Computed values

According to r²SCAN, YCuSTe [P21/c] has an E_form of -1.37 eV/atom.

At the r2SCAN+D3(BJ)-ATM level, Ga6NP4As [R3] shows an E_form of -0.44 eV/atom.

At the LDA level, CaMgP [I4/mmm] shows an E_form of -0.94 eV/atom.

At the SevenNet-l3i5 (machine-learned potential) level, ScNb2Si2 [P4/mbm] shows an E_form of -0.63 eV/atom.

According to LAK, Ba2Mg6Ge3 [P-62m] has an E_form of -0.31 eV/atom.

At the r²SCAN level, RbLiH2Cl4 [I222] shows an E_form of -1.36 eV/atom.

At the PET-MAD-S 1.6 (machine-learned potential) level, Zr3NbTa2Au4 [Amm2] shows an E_form of -0.34 eV/atom.

According to HSE06, Ti2WRu [P4/mmm] (remark: doubtful: it includes the strain energy of another functional's geometry) has an E_form of -0.42 eV/atom.

At the BEEF-vdW level, HfS [I41md] (remark: doubtful: it includes the strain energy of another functional's geometry) shows an E_form of -1.48 eV/atom.

According to PBEsol, La4BBrCl4 [C2/m] has an E_form of -1.70 eV/atom.

At the PET-MAD-S 1.6 (machine-learned potential) level, MgCuP [P4/nmm] shows an E_form of -0.50 eV/atom.

At the WC level, AuRhGeS4 [Imma] (remark: doubtful: it includes the strain energy of another functional's geometry) shows an E_form of -0.42 eV/atom.

At the LDA level, Ba2Mg6Si3 [P-62m] (remark: doubtful: it includes the strain energy of another functional's geometry) shows an E_form of -0.25 eV/atom.

According to SevenNet-l3i5 (machine-learned potential), Mo5Cr4 [I4/mmm] has an E_form of 0.03 eV/atom.

At the r²SCAN level, LuCoO3 perovskite shows an E_form of -2.62 eV/atom.

According to vdW-DF3-opt2, Mg4Zr2Ag3AuGa4 [Pm] (remark: doubtful: it includes the strain energy of another functional's geometry) has an E_form of -0.31 eV/atom.

According to r2SCAN+D4, InGaS2 [P63mc] has an E_form of -0.74 eV/atom.

At the HSE06 level, Sc2In2GaN5 [R3m] shows an E_form of -0.75 eV/atom.

At the OFR2 level, TiCuGa [P-62m] (remark: doubtful: it includes the strain energy of another functional's geometry) shows an E_form of -0.31 eV/atom.

According to PBEsol, Mg3Cd5Si4 [P-43m] has an E_form of 0.04 eV/atom.

According to SOGGA, In4Ga2Te3Se3 [Cm] (remark: doubtful: it includes the strain energy of another functional's geometry) has an E_form of -0.33 eV/atom.

At the PBEsol level, HfNi2Cu [I4/mmm] shows an E_form of -0.37 eV/atom.

At the SCAN+rVV10 level, Sc3RhNi2 [P4/mmm] (remark: doubtful: it includes the strain energy of another functional's geometry) shows an E_form of -0.73 eV/atom.

According to PBEsol, Co2PtNi2 [C2/m] has an E_form of -0.04 eV/atom.